| formula | case | method | remark | result |
|---|---|---|---|---|
| methylated amorphous SiO2 (a model of SiOCH), with 2.8 Si-CH3 and 1.4 OH per nm² | reaction O-H* + Ru(dmbd)(CO)3 → O-Ru(CO)3(dmbd·H)* (Ru(dmbd)(CO)3 = tricarbonyl(2,3-dimethylbutadiene)ruthenium) at a full inhibitor layer of acetic acid (bound by AcOH + OH* → C2H3O2* + H2O; 0.7 per nm²), 1.45 nm² cell | r2SCAN+rVV10 | not checked against measurements; an unconfirmed saddle; one patch of a glass that a learned potential made; the slab may have a lower form | ETS − E(separated reactants) 1.82 eV; activation barrier relative to the adsorbed state 2.42 eV; inhibitor-induced shift in transition-state energy (inhibited minus uninhibited surface, each at its best site) 1.29 eV |
| amorphous InGaZnO₄ | O atom (neighbours Ga at 1.84 Å (which has 4 O), Zn at 1.95 Å (4 O), In at 2.12 Å (4 O); 3.2 Å from the defect) at an O vacancy (charge +1; the missing O was bonded to 1 In and 3 Zn; nearest metals Zn at 2.0 Å, In at 2.1 Å, Zn at 2.2 Å, Zn at 2.5 Å and Zn at 3.4 Å) | LAK on r2SCAN geometries | not checked against measurements; a learned potential made the glass; it may ionize in a larger cell; this form is never the stable one in HSE06 | Fermi contact coupling A_iso of ¹⁷O -52.8 MHz; principal ¹⁷O HFCC (smallest in magnitude) -43.1 MHz; principal value of A(¹⁷O) with the second-largest magnitude -43.6 MHz; principal ¹⁷O hyperfine coupling constant of largest magnitude -71.8 MHz |
| the reaction Ru(CH3C(O)CHC(CH2)O)(acac)2* → Ru(acac)2* + CH3C(O)CHC(CH2)O* on Ru(0001) precovered with 15.7 Si per nm² | 1.59 nm² cell, acac: acetylacetonate | rev-vdW-DF2 | this method puts whole depositions too far uphill; the search may have missed a lower arrangement of the layer | ΔrE for separately adsorbed species -2.19 eV |
| amorphous HfO2 with 6.7 OH per nm² | surface Hf atom (bonded to 6 O, and to O of the adsorbate; 3.1 Å below the adsorbate-free surface's top heavy atom) beside intact adsorbed MoO2Cl2, coverage 0.84 per nm² | r2SCAN ΔSCF on r2SCAN+rVV10 geometries | its lab check passed, but had no case like this; one small patch, and a learned potential made the glass; less sure for a transition metal in a compound | Hf 4f7/2 binding energy shift relative to the substrate peak 0.58 eV; initial-state contribution to the Hf 4f7/2 core-level shift relative to the substrate peak 0.54 eV; final-state (screening) contribution to the Hf 4f7/2 binding energy shift from the substrate line 0.04 eV |